Ruddlesden-Popper Sr2HfO4 (I4/mmm), Al on Hf's site, in the growth that favours it most; r2SCAN with HSE06 band edges (remark: further charges may be stable; The perfect crystal gains by a distortion that a defect or a carrier set off in another calculation, so it is probably unstable at 0 K, and these numbers are for the undistorted form); formation energy with Fermi level at valence band top (charge 0) 0.76 eV; formation energy with Fermi level at valence band top (charge -1) 1.96 eV
NiPt2Se6 (nickel platinum selenide) (C2/m); r2SCAN+SOC (remark: The undoped crystal's own electrons and holes change the coefficient by 10 μV/K or more up to 10²⁰ per cm³ at 300 K, up to 10²⁰ at 600 K and up to 10²¹ at 900 K, and the second set's often at heavier doping and lower temperature too. Those values, of which some even have their sign reversed, hang on the overlap, and on giving electrons and holes the same relaxation time. r2SCAN can close a real gap. HSE06 gives these bands a gap of 0.11 eV); undoped Seebeck coefficient with scattering by density of states (300 K) 1 μV/K
KTlO2 (potassium thallium oxide) (R-3m), Cl_O defect; r2SCAN with HSE06 band edges (remark: further charges may be stable); transition level above valence band (+1/0) 2.05 eV
Mg2ZnO3 (magnesium zinc oxide) (Cmc21), O_i defect; r2SCAN with HSE06 band edges (remark: further charges may be stable); emission width at 300 K (hole capture at charge -2) 0.55 eV
NaAlO2 (Pna21); DFT (r2SCAN) (remark: signs depend on the cell's orientation); second-harmonic coefficient (d32) 0.15 pm/V
C6H4Cl2N2NiO (P2/c), at a temperature of 300 K; r2SCAN+rVV10; lattice thermal conductivity within one 100 nm grain (a) 3.4 W/(m K); lattice thermal conductivity within one 100 nm grain (b) 0.70 W/(m K); lattice thermal conductivity within one 100 nm grain (c) 1.8 W/(m K)
Nb2IrSi2 (P4/mbm); DFT (r2SCAN); field gradient Vzz (Ir) -0.02 ×10²¹ V/m²; field gradient Vzz (Si) 2.03 ×10²¹ V/m²
TiO1.45N0.36/monolayer MoSe2 gate stack; r2SCAN with hybrid band edges (remark: a learned potential made the glass; this method failed its lab check); electron barrier 0.023 eV
Ce6IrBr10 (cerium iridium bromide) (P-1); r2SCAN+U; field gradient Vzz (Ir) 64.3 ×10²¹ V/m²; field gradient's asymmetry (Ir) 0.07; quadrupole coupling size (Ir) 1269 MHz; highest NQR line (Ir) 635 MHz
neodymium perchlorate (P63/m); DFT (r2SCAN); electron polaron mass 4.8 m_e
Li2IrPdN (lithium iridium palladium nitride) (P4/mmm); DFT (r2SCAN); field gradient's asymmetry (Li) 0.38; field gradient Vzz (Ir) -35.4 ×10²¹ V/m²; field gradient's asymmetry (Ir) 0.00
CrMnP (P-62m); r2SCAN+SOC; orbital moments (spins along c, Cr) -0.005 μB; orbital moments (spins along c, Mn) 0.014 μB; orbital moments (spins along a, Cr) -0.003 μB; orbital moments (spins along a, Mn) 0.013 μB
hexagonal Al4SiC4; HSE06+SOC; undoped conductivity over relaxation time (900 K) 9.7e-05 ×10¹⁸ per Ω m s
IrIBr6 (C2/m); r2SCAN+rVV10; field gradient Vzz (Ir) -10.4 ×10²¹ V/m²; field gradient's asymmetry (Ir) 0.97; quadrupole coupling size (Ir) 205 MHz; highest NQR line (Ir) 118 MHz
Ni6Pd2N (nickel palladium nitride) (Fm-3m); DFT (r2SCAN); spin wave stiffness 242 meV Å²; exchange stiffness 4.3 pJ/m
PbTi3O7 (P21/m), Mn on Ti's site, site 2e at 0.55 0.25 0.9, in the growth that favours it most; r2SCAN with HSE06 band edges (remark: further charges may be stable); formation energy with Fermi level at valence band top (charge 0) 0.25 eV
intermetallic MgCrPd14 (P4/mmm); r2SCAN+SOC; magnetic anisotropy constant 0.018 MJ/m³; magnetic anisotropy energy 0.027 meV per magnetic atom
Cs3Cu2HgCl9 (cesium copper mercury chloride) (P-3m1); r2SCAN+U+rVV10; field gradient Vzz (Hg) -1.61 ×10²¹ V/m²; field gradient's asymmetry (Hg) 0.00; quadrupole coupling size (Hg) 15.0 MHz; highest NQR line (Hg) 7.51 MHz
intermetallic Ti2Mn (I4/mcm); r2SCAN+SOC; orbital moments (spins along c, Ti) -0.016 μB; orbital moments (spins along c, Mn) 0.008 μB; orbital moments (spins along a, Ti) -0.015 μB; orbital moments (spins along a, Mn) 0.008 μB
Ca4TaN4 (calcium tantalum nitride) (P-1); DFT (r2SCAN); cohesive energy with spin-orbit coupling 5.19 eV/atom
CaAcCr2O8 (calcium actinium chromium oxide) (I-4m2); r2SCAN+U shifted to the HSE06 gap; refractive index at 589 nm 0.69; direct absorption at 589 nm 10 per μm
Bi2TeSe2 (R3m); r2SCAN+SOC (remark: The undoped crystal's own electrons and holes change the coefficient by 10 μV/K or more up to 10¹⁸ per cm³ at 300 K, up to 10¹⁹ at 600 K and up to 10²⁰ at 900 K, and the second set's often at heavier doping and lower temperature too. Those values, of which some even have their sign reversed, hang on the gap, and on giving electrons and holes the same relaxation time. r2SCAN usually makes a gap too narrow. HSE06 gives these bands a gap of 0.05 eV); undoped Seebeck coefficient (a, 600 K) -24 μV/K
intermetallic HfZrMo (I4mm); DFT (r2SCAN); field gradient's asymmetry (Hf) 0.00; field gradient's asymmetry (Zr) 0.00; field gradient's asymmetry (Mo) 0.00
amorphous ZnSnO3, interstitial Co, mean over sites; hybrid DFT (HSE06) (remark: this method failed its lab check; a learned potential made the glass; only 1 of 6 sites gave a value); transition level above valence band (+1/0) 2.94 eV; transition level below conduction band (+1/0) -0.42 eV